DFT results

formula & space group & system & functional & remark & result \\
\hline
Sc2CdO4 & R3m & on the lattice of Sc2ZnO4 & ωB97X & - & calculated lowest direct bandgap 9.078 eV \\
monoclinic Br2 Cl1 I1 & C2/m & +3% (001) biaxial strain, out-of-plane dimension fixed & rVV10 & doubtful: it relaxed to a cell whose proportions differ from the given one's by over 8%; without LO-TO splitting & highest optical phonon frequency at Γ 237 cm^-1 \\
BaMgPd2In2 & P-3m1 & - & HSE06 & - & volume per atom 25.2 Å³ per atom \\
chalcopyrite CdSiAs$_{2}$ & - & shear strain of +3% between the [110] and [001] directions & r2SCAN & - & elastic strain energy 3.198 meV/atom; shearing stress (τ) 1.425 GPa \\